HSE06 run on Sr₂MgSbAs [Cmc2₁] (remark: doubtful: it includes the strain energy of another functional's geometry) finished: mixing enthalpy with respect to Cmc21 Sr₂MgSb₂ and Cmc21 Sr₂MgAs₂ = -2.307 meV per atom